DFT results

the cleavage of the Si-N bond in Si(NHSiH3)2F-NHSiH3 (Si3N4 cluster model) by aqueous HF in the presence of acetic acid (reactants plus 3 explicit H2O, preformed etchant complex conc. 1 M, associative mechanism) was studied in ωB97M-V/C-PCM//B3LYP-D4 (remark: this method missed its lab check; the change with temperature is unreliable; ωB97M-V's Si-N barriers are far below those from measured etch rates), where its base-10 logarithm of the per-bond Eyring rate in s⁻¹ at 80 °C and a pre-associated etchant concentration of 1 mol L⁻¹ equals 2.5.

Within r²SCAN-D4/SMD//B3LYP-D4, the reaction of SiH3-Cl with F⁻ in water that breaks the Si–Cl bond (associative attack at 1 molar etchant, with 3 more water molecules included explicitly) (remark: this method missed its lab check; the change with temperature is unreliable; rough, as its top isn't a saddle) is found to have a log10 of the reaction rate per bond in 1/s from the Eyring equation at 80 °C with 1 M etchant of 7.5.

Within r²SCAN-D4/SMD//B3LYP-D4, the aqueous cleavage of the Si-O bond of Si-OH at a corner of the cube Si8O12, whose other corners bear H (a cluster model of SiO2) by HF with H3O⁺ (reactants plus 3 explicit H2O, preformed etchant complex conc. 1 M, associative mechanism) (remark: this method missed its lab check; the change with temperature is unreliable) is found to have a base-10 logarithm of the per-bond Eyring rate in s⁻¹ at 80 °C and a pre-associated etchant concentration of 1 mol L⁻¹ of 0.9.

the aqueous cleavage of the Ge-H bond of GeH(GeH3)2-H (a cluster model of germanium) by water (helped by ethylenediamine) (associative attack at 1 molar etchant, with 3 more water molecules included explicitly) was studied in LC-ωPBE-D3(BJ)/SMD//B3LYP-D4 (remark: this method missed its lab check; the change with temperature is unreliable; rough, as its top isn't a saddle; ωB97M-V's barriers for Ge and SiGe are far above those from measured etch rates), where its log10 of the reaction rate per bond in 1/s from the Eyring equation at 80 °C with 1 M etchant equals -10.8.

the aqueous cleavage of the Ge-Sn bond of GeF3-SnH3 (a cluster model of GeSn) by water (3 further explicit waters, in pure water, associative path) was studied in PBE0-D3(BJ)/SMD//B3LYP-D4 (remark: this method missed its lab check; the change with temperature is unreliable), where its log₁₀(k_TST/s⁻¹) per bond (pure H₂O, 80 °C) equals -12.8 and its log₁₀(k_TST/s⁻¹) per bond (pure H₂O, 160 °C) equals -9.9.

the aqueous cleavage of the Al-O bond of Al(OH)F(H2O)-OAl(OH)2(H2O) (a cluster model of Al2O3) by HF2⁻ (3 further explicit waters, etchant at 1 mol/L, a path on which the metal first binds the new group) was studied in ωB97M-V/C-PCM//B3LYP-D4 (remark: this method missed its lab check; the change with temperature is unreliable; the metal has fewer neighbors than in many solids, so may react far more easily than its film; the metal may hold too few waters; ωB97M-V's barriers on metals are below measured ones; forms with a further bridge, which can be much lower, were left out), where its log10 of the reaction rate per bond in 1/s from the Eyring equation at 80 °C with 1 M etchant equals 6.9.

Within PBE0-D3(BJ)/SMD//B3LYP-D4, the cleavage of the Si–N bond of the silicon nitride cluster model Si(NH2)(OH)2-N(SiH3)2 by HF in aqueous solution (associative attack at 1 molar etchant, with 3 more water molecules included explicitly) (remark: this method missed its lab check; the change with temperature is unreliable; probably overstates the barrier, as another protonated group would leave first; a lower path may exist; ωB97M-V's Si-N barriers are far below those from measured etch rates) is found to have a log10 of the reaction rate per bond in 1/s from the Eyring equation at 80 °C with 1 M etchant of 2.4.

Within ωB97M-V/C-PCM//B3LYP-D4, aqueous Si–Ge hydrolysis (cluster: SiH2(GeH3)-GeH3, model for: SiGe, reagent: H2O, assisting species: NH3) (3 additional explicit water molecules, 1 M etchant, direct pathway without adduct formation) (remark: this method missed its lab check; the change with temperature is unreliable; ωB97M-V's barriers for Ge and SiGe are far above those from measured etch rates) is found to have a log10 of the reaction rate per bond in 1/s from the Eyring equation at 80 °C with 1 M etchant of 0.0.